Simulation summary

LDA gives TiSn$_{3}$S$_{3}$Se$_{5}$ in P3m1 an E$_{f}$ of -0.59 eV atom⁻¹.
vdW-DF gives PbMoF6 in R-3 (remark: doubtful: it relaxed to a cell whose proportions differ from the given one's by over 8%) an E$_{f}$ of -2.66 eV atom⁻¹.
HSE06 gives LaAg$_{4}$In intermetallic in F-43m an E$_{f}$ of -0.31 eV atom⁻¹.
r2SCAN gives Ag$_{2}$Zn$_{2}$AlGaTe$_{6}$ in P1 a frequency of the lowest Γ-point optical mode (negative values denote imaginary frequencies) of 33.60 cm⁻¹.
r2SCAN-L predicts that Ga$_{7}$Al intermetallic in Fm-3m has a computed band gap of 0.00 eV.
LDA gives La$_{4}$Sb$_{3}$As in Pm-3m an arithmetic mean of the Voigt and Reuss shear moduli of 34.99 GPa, an isotropic Young's modulus in the Voigt–Reuss–Hill (VRH) scheme of 88.80 GPa, a highest Γ-point phonon frequency of the simulation cell of 153.1 cm⁻¹, an excess enthalpy over a mechanical mixture of Fm-3m LaSb and Fm-3m LaAs of 33.03 meV atom⁻¹, a Poisson's ratio from the Hill-averaged bulk and shear moduli of 0.269 and a longitudinal sound velocity v$_{l}$ (polycrystalline) of 4.115 km s⁻¹.
r2SCAN+D3(BJ) predicts that Zr$_{2}$Pt$_{2}$S$_{2}$Te$_{5}$Se in Cm has a computed band gap of 0.00 eV.
GW (G₀W₀@PBE) predicts that rubidium lithium selenide (RbLiSe) in P4/nmm has a computed minimum vertical band gap of 4.051 eV.